Relaxed structures from a DFT study of interstitial Na at the threading screw (c-type) dislocation in GaN (P63mc)

They can include metastable forms and reference structures, such as a clean host or a free molecule. Learned potentials proposed many of the starting structures, and made any amorphous part.

The defect in the dipole's cell (Ga336N336Na, charge +1), relaxed in r2SCAN:
673
Lattice="17.5781 -19.2567 2.5678 20.6375 19.2567 -2.5087 0 0 10.3674" pbc="T T T"
N 16.97 10.519 -1.357
N 15.385 13.277 -1.422
N 20.147 10.538 -1.254
N 23.314 10.564 -1.302
N 24.894 13.338 -1.291
N 18.565 13.284 -1.215
N 21.727 13.318 -1.17
N 20.126 16.072 -0.966
N 23.294 16.095 -0.998
Ga 13.748 8.682 -0.932
Ga 26.503 8.76 -0.865
Ga 15.347 11.428 -0.823
Ga 15.343 5.939 -0.667
Ga 24.906 6 -0.656
Ga 16.941 8.687 -0.696
Ga 23.322 8.731 -0.66
Ga 24.918 11.489 -0.726
Ga 20.136 8.705 -0.603
Ga 18.543 11.434 -0.636
Ga 21.731 11.465 -0.603
Ga 16.954 14.162 -0.611
Ga 18.539 5.955 -0.514
Ga 21.728 5.974 -0.508
Ga 20.134 14.198 -0.477
Ga 23.322 14.224 -0.515
N 4.242 3.238 -0.251
Ga 16.952 3.208 -0.331
Ga 20.142 3.221 -0.277
Ga 23.319 3.243 -0.335
Ga 18.527 16.937 -0.274
Ga 21.71 16.961 -0.237
Ga 12.197 0.463 0.018
Ga 15.385 0.467 -0.01
Ga 18.569 0.469 0.003
Ga 21.739 0.481 0.013
Ga 24.883 0.514 -0.01
N 7.49 3.225 0.055
N 32.852 3.272 0.141
N 9.261 0.389 0.233
Ga 2.63 2.287 0.232
Ga 23.381 -2.266 0.374
Ga 5.824 2.285 0.351
Ga 34.473 2.269 0.426
Ga 13.826 -2.277 0.484
N 9.048 5.939 0.495
N 31.24 5.987 0.545
Ga 26.557 -2.254 0.6
Ga 31.262 2.286 0.735
N 10.615 8.685 0.682
Ga 24.975 -5.029 0.77
N 8.945 -3.134 0.78
N 10.736 3.206 0.802
N 29.592 3.243 0.754
N 29.656 8.746 0.771
N 7.428 -5.909 0.927
Ga 12.245 -5.008 0.918
Ga 10.634 -2.235 0.94
Ga 9.047 2.381 0.868
Ga 7.39 5.025 0.869
Ga 32.889 5.069 0.944
N 12.219 5.932 0.962
N 28.062 5.984 0.985
N 13.791 8.677 1.023
N 31.392 -3.195 1.088
Ga 8.981 7.766 1.141
N 26.481 8.743 1.09
N 15.393 11.408 1.129
Ga 10.65 -7.746 1.162
Ga 28.14 -5.042 1.158
N 24.898 11.502 1.229
N 5.812 -3.156 1.315
N 15.371 5.907 1.289
N 24.903 5.956 1.298
N 16.965 8.667 1.258
N 23.314 8.719 1.293
N 18.565 11.427 1.317
N 17.005 14.145 1.342
Ga 29.738 -7.813 1.424
Ga 9.062 -4.97 1.371
N 13.799 3.129 1.432
N 26.504 3.171 1.373
Ga 10.58 5.015 1.384
Ga 29.708 5.055 1.394
N 18.553 5.922 1.441
N 21.732 5.94 1.446
N 20.143 8.689 1.35
N 21.728 11.472 1.351
N 23.31 14.253 1.44
Ga 7.472 -7.749 1.513
N 34.558 -3.223 1.46
Ga 29.703 -2.293 1.463
Ga 12.16 7.771 1.524
N 20.145 14.221 1.477
Ga 31.327 -5.068 1.645
N 16.973 3.158 1.626
N 23.334 3.181 1.621
Ga 28.109 7.827 1.582
Ga 13.754 10.511 1.626
N 7.161 -0.367 1.661
N 28.199 0.343 1.693
N 20.155 3.174 1.678
Ga 26.521 10.579 1.73
N 18.555 16.97 1.685
N 21.719 17 1.717
Ga 5.874 -5.021 1.787
N 1.031 -0.411 1.844
N 4.164 -0.388 1.802
Ga 26.526 5.058 1.846
Ga 15.346 7.767 1.827
Ga 15.374 13.217 1.806
Ga 7.397 -2.247 1.888
N 32.979 -0.485 1.939
N 36.094 -0.424 1.891
N 15.414 0.391 1.946
Ga 28.139 2.29 1.877
Ga 13.75 5.018 1.86
Ga 24.929 7.814 1.864
Ga 16.955 10.502 1.874
Ga 23.336 10.557 1.929
Ga 24.931 13.323 1.938
N 29.434 -0.395 2.049
N 12.25 0.285 1.974
N 18.589 0.415 1.959
N 21.772 0.423 1.97
N 24.961 0.412 1.951
Ga 18.546 7.777 1.989
Ga 21.741 7.796 2.003
Ga 20.151 10.524 1.98
Ga 18.569 13.237 2.02
Ga 32.94 -2.41 2.106
Ga 12.228 2.215 2.05
Ga 16.949 5.033 2.091
Ga 23.336 5.057 2.094
Ga 21.743 13.292 2.059
Ga 4.251 -2.276 2.184
N 2.612 2.353 2.188
Ga 20.145 5.044 2.162
Ga 23.328 16.055 2.23
N 15.394 -16.028 2.326
N 18.604 -16.023 2.255
N 17.018 -2.336 2.279
N 20.209 -2.327 2.259
N 23.408 -2.327 2.334
Ga 8.804 0.344 2.308
Ga 15.38 2.284 2.313
Ga 24.938 2.313 2.291
N 5.799 2.381 2.3
Ga 20.146 16.023 2.258
N 13.838 -2.36 2.436
Ga 18.563 2.296 2.394
Ga 21.75 2.306 2.397
N 34.437 2.337 2.386
N 17 -13.286 2.522
N 20.208 -13.286 2.515
N 18.616 -5.068 2.486
N 21.81 -5.066 2.528
Ga 31.302 0.374 2.463
N 18.608 -10.547 2.615
N 17.016 -7.804 2.64
N 20.213 -7.807 2.617
N 15.421 -5.075 2.591
N 26.633 -2.363 2.576
Ga 2.607 0.463 2.585
Ga 5.718 0.476 2.582
N 13.806 -13.261 2.709
N 23.42 -13.296 2.688
N 21.812 -10.551 2.683
N 15.412 -10.535 2.708
N 23.41 -7.81 2.748
N 25.002 -5.066 2.725
Ga 17.005 -0.453 2.699
Ga 20.18 -0.447 2.701
Ga 23.359 -0.437 2.727
Ga 26.542 -0.446 2.727
Ga 34.539 0.441 2.667
Ga 37.675 0.45 2.652
Ga 17.018 -16.974 2.809
N 13.816 -7.805 2.812
Ga 13.845 -0.458 2.753
N 8.961 2.27 2.825
N 31.226 2.281 2.766
N 7.418 5.057 2.822
N 25.01 -10.566 2.908
N 12.205 -10.52 2.946
N 12.233 -5.084 2.87
N 10.679 -2.418 2.901
N 32.842 5.052 2.895
N 26.591 -7.829 3.019
Ga 18.616 -3.199 2.978
Ga 21.797 -3.194 3.009
Ga 4.199 3.213 2.976
Ga 18.608 -14.22 3.07
Ga 21.79 -14.223 3.148
N 10.611 -7.759 3.119
N 28.175 -5.13 3.114
Ga 15.445 -3.205 3.071
Ga 10.717 -0.532 3.107
N 9.027 7.758 3.099
Ga 15.424 -14.22 3.159
Ga 20.201 -11.467 3.245
Ga 17.03 -5.952 3.21
Ga 20.207 -5.952 3.181
Ga 24.983 -3.184 3.174
Ga 17.02 -11.464 3.255
Ga 18.615 -8.709 3.263
Ga 21.793 -8.712 3.321
Ga 23.382 -5.953 3.302
N 9.01 -4.983 3.332
Ga 7.375 3.177 3.269
Ga 32.832 3.155 3.29
N 10.624 4.965 3.345
Ga 23.379 -11.477 3.399
Ga 13.838 -11.438 3.426
Ga 15.436 -8.702 3.36
N 29.78 -7.832 3.379
Ga 13.856 -5.962 3.395
Ga 12.303 -3.232 3.37
N 29.879 -2.633 3.39
N 29.648 5.005 3.354
Ga 24.964 -8.731 3.529
N 7.432 -7.744 3.47
N 12.202 7.742 3.482
N 28.072 7.8 3.535
Ga 12.242 -8.684 3.595
Ga 26.532 -5.992 3.59
N 31.412 -5.144 3.594
N 13.789 10.514 3.582
Ga 10.652 -11.438 3.727
Ga 10.656 -5.919 3.739
N 5.844 -4.974 3.745
Ga 28.137 -3.315 3.668
Ga 8.977 5.918 3.72
N 26.489 10.57 3.684
N 7.428 -2.166 3.847
N 27.996 2.246 3.842
N 13.795 4.979 3.817
N 26.468 5.038 3.798
Ga 31.283 5.955 3.765
N 15.377 7.753 3.782
N 24.899 7.802 3.817
N 16.968 10.521 3.828
N 15.38 13.282 3.76
Ga 9.063 -8.676 3.925
Ga 28.142 -8.737 3.853
N 18.556 7.77 3.942
Ga 10.569 8.685 3.911
N 20.145 10.54 3.932
N 23.316 10.56 3.882
N 24.896 13.332 3.892
Ga 29.739 -6.008 4.002
Ga 9.08 -3.156 3.984
N 33.041 -2.483 4.027
Ga 29.587 -0.869 3.968
N 12.24 2.174 3.994
Ga 10.563 3.133 3.995
Ga 29.696 3.156 3.952
N 16.968 5.005 4.045
N 23.311 5.036 4.046
N 21.73 7.788 3.955
Ga 29.699 8.735 3.996
N 18.554 13.294 3.975
N 21.727 13.317 4.013
N 4.255 -2.229 4.139
N 20.143 5.022 4.114
Ga 7.478 -5.918 4.155
N 24.886 2.28 4.242
Ga 12.152 5.921 4.19
Ga 28.106 5.973 4.19
N 20.123 16.071 4.214
N 23.293 16.092 4.186
Ga 31.364 -3.368 4.349
N 15.384 2.244 4.266
N 18.562 2.262 4.348
Ga 13.748 8.683 4.252
Ga 26.517 8.737 4.315
N 31.356 -0.105 4.396
N 21.734 2.273 4.35
Ga 15.345 11.431 4.361
Ga 5.898 -3.17 4.54
N 2.649 0.504 4.537
N 5.848 0.538 4.514
Ga 15.343 5.939 4.516
Ga 24.921 5.988 4.525
Ga 16.941 8.689 4.488
Ga 23.328 8.726 4.523
Ga 24.923 11.481 4.457
N 34.55 0.484 4.612
N 37.691 0.492 4.609
Ga 26.514 3.253 4.59
Ga 20.136 8.706 4.582
Ga 18.539 11.439 4.551
Ga 21.733 11.463 4.582
Ga 16.937 14.174 4.589
Ga 34.586 -3.348 4.719
N 13.777 -0.507 4.708
N 16.979 -0.491 4.653
N 20.161 -0.483 4.655
N 23.317 -0.481 4.68
N 26.4 -0.487 4.69
Ga 13.742 3.194 4.654
Ga 18.541 5.955 4.67
Ga 21.732 5.973 4.676
Ga 20.132 14.197 4.707
Ga 23.323 14.221 4.67
N 16.996 -16.916 4.767
Ga 33.105 -0.731 4.826
Ga 23.327 3.241 4.846
N 18.601 -3.225 4.933
Ga 7.506 -0.4 4.9
Ga 28.007 0.511 4.881
N 4.242 3.24 4.933
Ga 16.953 3.208 4.853
Ga 20.144 3.221 4.906
Ga 18.526 16.923 4.917
Ga 21.708 16.958 4.949
N 18.599 -14.174 5.024
N 15.393 -3.228 5.027
N 21.805 -3.225 4.966
Ga 4.262 -0.448 5.036
N 15.402 -14.184 5.114
N 21.796 -14.168 5.101
N 20.212 -5.965 5.136
N 25.012 -3.226 5.135
Ga 1.072 -0.466 5.073
Ga 36.131 -0.497 5.114
N 10.463 -0.403 5.087
N 17.003 -11.441 5.208
N 20.205 -11.439 5.197
N 18.609 -8.702 5.216
N 17.006 -5.962 5.164
Ga 12.197 0.462 5.202
Ga 15.385 0.466 5.174
Ga 18.568 0.469 5.187
Ga 21.738 0.481 5.197
Ga 24.88 0.513 5.171
N 7.491 3.228 5.24
N 15.405 -8.698 5.313
N 21.812 -8.707 5.275
N 23.416 -5.97 5.259
N 12.166 -3.2 5.333
N 32.783 3.27 5.294
N 23.406 -11.454 5.353
N 13.802 -11.439 5.378
N 13.796 -5.955 5.351
N 9.261 0.389 5.417
Ga 2.628 2.289 5.415
Ga 18.599 -16.049 5.484
N 25.01 -8.728 5.485
N 26.608 -5.977 5.549
Ga 17.009 -2.282 5.508
Ga 20.195 -2.279 5.487
Ga 5.824 2.287 5.535
Ga 15.412 -16.061 5.56
N 12.199 -8.693 5.551
N 28.222 -3.207 5.639
Ga 23.378 -2.267 5.559
Ga 34.429 2.267 5.607
Ga 20.194 -13.295 5.744
N 10.607 -11.458 5.685
N 10.59 -5.925 5.698
Ga 18.613 -5.031 5.716
Ga 13.826 -2.279 5.668
N 9.05 5.944 5.679
N 31.218 5.993 5.73
Ga 17.014 -13.298 5.751
Ga 18.609 -10.541 5.846
N 28.192 -8.742 5.81
Ga 20.205 -7.787 5.848
Ga 15.428 -5.031 5.822
Ga 21.797 -5.031 5.758
Ga 26.548 -2.245 5.777
Ga 13.836 -13.295 5.918
Ga 23.375 -13.306 5.916
Ga 15.428 -10.536 5.935
Ga 21.792 -10.545 5.913
N 9.02 -8.689 5.88
Ga 17.022 -7.783 5.87
N 29.523 3.279 5.921
N 10.618 8.697 5.867
Ga 13.835 -7.779 6.043
Ga 23.388 -7.792 5.978
N 29.782 -5.976 5.962
Ga 24.973 -5.028 5.955
N 8.945 -3.138 5.964
N 10.736 3.209 5.986
N 29.648 8.752 5.953
Ga 24.975 -10.563 6.138
N 7.429 -5.917 6.111
Ga 12.244 -5.013 6.102
Ga 10.633 -2.237 6.125
Ga 9.047 2.383 6.052
Ga 7.391 5.028 6.053
Ga 32.908 5.136 6.098
N 12.22 5.937 6.146
N 28.02 6.012 6.145
Ga 12.239 -10.53 6.172
Ga 31.073 0.173 6.189
N 13.791 8.688 6.207
Ga 10.649 -7.756 6.345
Ga 26.561 -7.802 6.252
N 31.348 -3.196 6.287
Ga 31.266 2.786 6.343
Ga 8.984 7.772 6.325
N 26.469 8.754 6.269
N 15.387 11.436 6.314
Ga 28.135 -5.038 6.352
N 16.962 8.679 6.441
N 24.892 11.506 6.411
N 5.812 -3.16 6.498
N 26.481 3.194 6.547
N 15.37 5.912 6.473
N 24.89 5.966 6.479
N 20.136 8.7 6.534
N 23.307 8.725 6.476
N 18.552 11.453 6.502
N 21.722 11.479 6.534
N 16.974 14.213 6.537
Ga 29.734 -7.813 6.608
Ga 9.062 -4.974 6.555
N 13.799 3.131 6.615
Ga 10.581 5.018 6.567
Ga 29.65 5.134 6.589
N 18.55 5.927 6.624
N 21.726 5.946 6.629
N 23.305 14.256 6.623
Ga 7.475 -7.759 6.697
N 34.525 -3.202 6.673
Ga 29.678 -2.321 6.709
Ga 12.161 7.777 6.708
N 20.137 14.232 6.66
Ga 31.322 -5.075 6.831
N 7.16 -0.368 6.844
N 32.864 -0.445 6.799
N 28.216 0.398 6.849
N 16.972 3.16 6.809
N 23.329 3.185 6.803
Ga 28.094 7.848 6.764
Ga 13.754 10.525 6.81
N 20.153 3.176 6.861
Ga 26.514 10.587 6.913
N 18.551 16.991 6.865
N 21.711 17.002 6.902
Ga 5.875 -5.025 6.971
N 1.028 -0.413 7.029
N 4.163 -0.389 6.986
Ga 13.749 5.021 7.043
Ga 26.506 5.075 7.035
Ga 15.345 7.773 7.01
Ga 24.921 7.822 7.047
Ga 15.362 13.25 6.996
Ga 7.397 -2.249 7.072
N 36.097 -0.437 7.072
N 15.414 0.392 7.13
N 18.59 0.416 7.143
N 24.977 0.42 7.136
Ga 28.099 2.338 7.094
Ga 16.948 10.517 7.058
Ga 23.33 10.563 7.112
Ga 24.926 13.327 7.121
N 29.496 -0.226 7.154
N 12.25 0.287 7.157
N 21.776 0.425 7.154
Ga 12.229 2.217 7.233
Ga 18.542 7.783 7.172
Ga 21.735 7.802 7.186
Ga 20.141 10.538 7.162
Ga 18.547 13.273 7.202
Ga 21.734 13.299 7.243
Ga 32.891 -2.322 7.266
Ga 16.948 5.035 7.274
Ga 20.141 5.047 7.345
Ga 23.329 5.062 7.277
N 18.598 -16.023 7.441
Ga 4.25 -2.278 7.368
N 20.212 -2.326 7.443
N 2.609 2.352 7.371
Ga 20.131 16.034 7.447
Ga 23.323 16.058 7.414
N 15.369 -16.031 7.523
N 17.019 -2.336 7.462
N 23.416 -2.323 7.518
Ga 8.804 0.344 7.491
Ga 15.38 2.285 7.497
Ga 24.93 2.321 7.477
N 5.798 2.38 7.484
N 13.838 -2.359 7.62
Ga 18.562 2.297 7.578
Ga 21.748 2.308 7.581
N 34.388 2.338 7.58
N 16.999 -13.286 7.706
N 20.208 -13.285 7.699
N 18.618 -5.067 7.67
N 21.815 -5.064 7.712
N 18.609 -10.546 7.799
N 17.017 -7.803 7.822
N 20.215 -7.806 7.801
N 15.422 -5.074 7.774
N 26.649 -2.335 7.756
Ga 34.56 0.407 7.807
Ga 2.606 0.462 7.77
Ga 5.717 0.475 7.766
Ga 37.679 0.451 7.847
N 23.422 -13.292 7.873
N 13.814 -13.249 7.874
N 15.414 -10.532 7.888
N 21.814 -10.548 7.867
N 23.415 -7.803 7.932
N 25.013 -5.053 7.91
Ga 13.846 -0.457 7.936
Ga 17.006 -0.452 7.882
Ga 20.182 -0.446 7.884
Ga 23.366 -0.434 7.91
Ga 26.548 -0.437 7.936
Ga 17.008 -16.975 7.989
N 13.815 -7.804 7.996
N 8.961 2.27 8.008
N 7.418 5.057 8.005
N 32.882 5.219 8.05
N 25.016 -10.555 8.093
N 12.201 -10.52 8.129
N 12.233 -5.083 8.053
N 10.678 -2.418 8.084
N 26.605 -7.799 8.207
Ga 18.618 -3.198 8.161
Ga 21.803 -3.191 8.193
N 31.188 2.773 8.169
Ga 4.198 3.212 8.159
Ga 15.423 -14.218 8.341
Ga 18.608 -14.219 8.253
Ga 21.792 -14.221 8.332
N 10.609 -7.758 8.301
N 28.211 -5.039 8.31
Ga 15.445 -3.204 8.254
Ga 10.717 -0.531 8.29
N 9.029 7.759 8.282
Ga 17.02 -11.463 8.438
Ga 20.203 -11.465 8.428
Ga 18.617 -8.708 8.447
Ga 17.032 -5.951 8.393
Ga 20.21 -5.95 8.365
Ga 25 -3.173 8.358
Na 32.217 0.936 8.441
Ga 15.439 -8.698 8.541
Ga 21.798 -8.709 8.504
Ga 23.391 -5.946 8.486
N 9.009 -4.982 8.515
Ga 7.374 3.177 8.452
N 10.625 4.965 8.529
N 29.591 5.15 8.537
Ga 23.384 -11.471 8.583
Ga 13.844 -11.423 8.605
N 29.785 -7.803 8.565
Ga 13.856 -5.96 8.578
Ga 12.303 -3.232 8.553
Ga 32.927 3.416 8.589
Ga 24.975 -8.715 8.712
N 7.428 -7.741 8.653
N 29.928 -2.363 8.654
N 12.203 7.742 8.665
N 28.052 7.847 8.719
Ga 12.241 -8.68 8.778
Ga 26.562 -5.95 8.771
N 31.409 -5.073 8.78
N 13.791 10.513 8.765
Ga 10.646 -11.423 8.913
Ga 10.655 -5.918 8.923
N 5.841 -4.973 8.928
Ga 28.202 -3.2 8.878
Ga 8.977 5.918 8.903
N 26.482 10.588 8.868
Ga 28.149 -8.722 9.037
N 7.427 -2.166 9.031
N 27.967 2.31 9.023
N 13.795 4.979 9
N 26.453 5.066 8.989
Ga 31.272 6.017 8.957
N 15.377 7.753 8.965
N 24.892 7.814 9.001
Ga 9.06 -8.669 9.108
N 18.555 7.77 9.125
N 21.728 7.789 9.138
Ga 10.57 8.685 9.094
Ga 29.748 -5.973 9.19
Ga 9.079 -3.155 9.168
N 32.989 -2.231 9.228
Ga 29.884 -0.48 9.223
N 12.24 2.175 9.177
Ga 10.563 3.133 9.178
Ga 29.596 3.327 9.187
N 16.967 5.005 9.228
N 23.304 5.038 9.23
Ga 29.692 8.759 9.182
Ga 7.476 -5.916 9.339
N 4.252 -2.23 9.323
N 20.14 5.022 9.298
N 15.383 2.244 9.45
N 24.875 2.285 9.428
Ga 12.152 5.922 9.373
Ga 28.07 6.037 9.399
Ga 31.387 -3.28 9.521
N 18.56 2.262 9.532
N 21.729 2.273 9.534
Ga 5.895 -3.169 9.724
N 2.64 0.502 9.722
N 5.845 0.536 9.698
N 16.979 -0.49 9.836
N 20.162 -0.483 9.838
N 34.464 0.47 9.786
N 37.668 0.492 9.796
Ga 13.742 3.194 9.838
Ga 26.489 3.273 9.784
N 16.988 -16.918 9.948
Ga 34.525 -3.24 9.876
N 13.777 -0.506 9.892
N 23.32 -0.48 9.861
N 26.412 -0.482 9.885
N 18.603 -3.223 10.116
N 21.807 -3.224 10.149
Ga 7.505 -0.4 10.084
Ga 28.031 0.504 10.075
N 18.6 -14.175 10.207
N 15.395 -3.225 10.21
Ga 4.257 -0.448 10.22
N 15.4 -14.176 10.297
N 21.796 -14.168 10.285
N 17.01 -5.956 10.347
N 20.214 -5.963 10.319
N 25.016 -3.224 10.318
Ga 1.058 -0.465 10.258
Ga 36.085 -0.482 10.302
N 10.463 -0.402 10.27
N 31.283 0.43 10.299
N 17.007 -11.438 10.392
N 20.207 -11.439 10.381
N 18.611 -8.7 10.4
N 23.418 -5.968 10.442
Ga 32.915 -0.55 10.374
N 23.407 -11.454 10.536
N 15.413 -8.68 10.494
N 21.814 -8.707 10.458
N 13.798 -5.948 10.534
N 12.167 -3.196 10.516
N 13.822 -11.388 10.558
Ga 15.407 -16.06 10.736
Ga 18.597 -16.049 10.667
N 12.201 -8.674 10.733
N 25.012 -8.727 10.667
N 26.613 -5.974 10.728
Ga 17.01 -2.28 10.692
Ga 20.196 -2.278 10.67
N 28.238 -3.204 10.82
Ga 17.019 -13.297 10.935
Ga 20.195 -13.295 10.928
N 10.605 -11.41 10.867
N 10.591 -5.917 10.881
Ga 18.615 -5.028 10.9
Ga 21.798 -5.03 10.941
Ga 18.613 -10.539 11.029
N 28.196 -8.74 10.993
Ga 20.207 -7.786 11.031
Ga 15.43 -5.027 11.005
Ga 23.375 -13.306 11.099
Ga 13.879 -13.221 11.124
Ga 15.445 -10.51 11.123
Ga 21.793 -10.545 11.096
N 9.017 -8.67 11.064
Ga 17.028 -7.774 11.055
N 29.792 -5.973 11.146
Ga 13.839 -7.769 11.227
Ga 23.389 -7.792 11.161
Ga 24.976 -10.564 11.32
Ga 12.244 -10.506 11.358
Ga 26.562 -7.803 11.432
